DFT results

r2SCAN meta-GGA predicts that Ta2Ag2BaO7 (#139) has a mean Ag on-site force constant of 57 N/m, a mean Ba on-site force constant of 154 N/m, a mean Ta on-site force constant of 419 N/m and a mean O on-site force constant of 182 N/m.
r2SCAN+U gives VNbSr2O6 (#87) a mean Sr on-site force constant of 97 N/m, a mean Nb on-site force constant of 480 N/m, a mean V on-site force constant of 319 N/m and a mean O on-site force constant of 189 N/m.